Calculated properties

compound & space group & system & method & result \\
\hline
wolframite-type gallium orthotantalate & P2/c & +2.4% biaxial strain in the (001) plane, other dimensions held & DFT (PBEsol) & lowest zone-center optical phonon frequency (negative if imaginary) 104.3 1/cm \\
Cu$_{5}$Ge & C2/m & - & BEEF-vdW & ΔE$_{f}$ 0.0 eV per atom \\
Sn$_{2}$SrBaS$_{6}$ & Amm2 & - & DFT (PBEsol) & ΔE$_{f}$ -1.1 eV per atom \\
Rh$_{2}$IrW & Cmcm & - & optB86b-vdW & ΔE$_{f}$ -0.3 eV per atom \\
SnTaZrS$_{6}$ & P3m1 & at 2 GPa & rVV10 & volume per atom 21 Å³ per atom \\
BeCa$_{2}$N$_{2}$ & I4/mmm & - & hybrid DFT (HSE06) & computed E$_{g}$ 2.0 eV \\
GaTiCa & P4/nmm & - & hybrid DFT (HSE06) & volume per atom 23 Å³ per atom \\
Y$_{2}$CSe & P6$_{3}$/mmc & - & mBEEF & ΔE$_{f}$ -1.4 eV per atom \\